First-principles data

Calculations on the neutral point defect Sn_Se in TiSnS3Se (space group P3m1) (calculated in a cell of 24 atoms) with LDA (remark: doubtful) yield a net spin moment of the cell of 0.290 μB and a largest spin moment on one atom of 0.082 μB.

Calculations on the point defect Sn_Ta in Ta2O5 (space group C2/m) (with 25% tin) with r²SCAN yield a net spin moment of the cell of 1 μB and a largest spin moment on one atom of 0.464 μB.